With r²SCAN+rVV10, we obtain for the etch step F2(g) → F (on a further Si and a further Si) + F (on a further Si), with the surface's Si-Si parted (the first reaction of F2 near the C-Si back bond of (*Si)CF3; once the site has reacted with 2 F2; C in place of the reacting Si atom) on Si(100)-(2×1), with one F on each dimer atom (1.18 nm² cell) (remark: its k-points omit Γ, so the gap may be too wide) a vacuum-referenced highest occupied eigenvalue of the slab prior to the step of -6.85 eV and a lowest unoccupied level of the slab relative to the vacuum level before reaction of -5.26 eV.